Computed values

| compound | system | theory | remark | result |
|---|---|---|---|---|
| freestanding (111)-oriented ZrO<sub>2</sub> thin film 8 cation layers thick, cut from the ferroelectric orthorhombic Pca2_1 phase | polar axis along c, clean surfaces | one-shot HSE06 on r²SCAN+rVV10 orbitals and geometries | not checked against measurements; includes the effect of the field from its faces' net charge | surface excess energy per unit area relative to the parent crystal, averaged over both sides 1.320 J/m2; excess energy over the monoclinic bulk crystal (space group P21/c) 298.1 meV per cation |
| slab model of the tetragonal HfO<sub>2</sub> (112) surface (P42/nmc, free-standing, 10 cation layers) | indices defined for lattice constants 3.6, 3.6, 5.2 Å, nothing adsorbed | LDA on r²SCAN+rVV10 geometries | not checked against measurements; the film left that phase as it relaxed, and what it became depends on the search | surface excess energy per unit area relative to the parent crystal, averaged over both sides 1.579 J/m2; excess energy over the monoclinic bulk crystal (space group P21/c) 473.0 meV per cation; absolute vacuum-level difference between the two surfaces 0.01 eV |
| freestanding (001)-oriented Hf<sub>0.5</sub>Zr<sub>0.5</sub>O<sub>2</sub> thin film 6 cation layers thick, cut from the ferroelectric orthorhombic Pca2_1 phase | bulk P<sub>s</sub> along c, interleaved Hf and Zr atomic layers, nothing adsorbed, faces named from the direction of P<sub>s</sub> as cut | r²SCAN on r²SCAN+rVV10 geometries | not checked against measurements; the film left that phase as it relaxed, and what it became depends on the search | surface excess energy per unit area relative to the parent crystal, averaged over both sides 1.595 J/m2; excess energy over the monoclinic bulk crystal (space group P21/c) 494.1 meV per cation; vacuum level difference between the polar faces (positive minus negative) -0.06 eV |